DFT results

AuSiY (No. 187) | SevenNet-l3i5 (machine-learned potential) | G_Hill: 33.40 GPa | Young's modulus (Voigt–Reuss–Hill average): 88.88 GPa | C11: 176.3 GPa | C12: 95.82 GPa | C13: 71.18 GPa | C33: 74.73 GPa
Al2CS (No. 122) | PBEsol | G_Hill: 66.64 GPa | Young's modulus (Voigt–Reuss–Hill average): 168.0 GPa | C11: 174.5 GPa | C12: 85.41 GPa | C13: 90.61 GPa
Hf2NbCN (R3m) | PET-MAD-S 1.6 (machine-learned potential) | G_Hill: 96.48 GPa | Young's modulus (Voigt–Reuss–Hill average): 248.3 GPa | C11: 359.7 GPa | C12: 101.6 GPa | C13: 116.2 GPa | C33: 357.8 GPa
BiCl6MgRb (No. 149) | PBEsol | G_Hill: 5.96 GPa | Young's modulus (Voigt–Reuss–Hill average): 15.79 GPa | C11: 31.36 GPa | C12: 17.59 GPa | C13: 10.46 GPa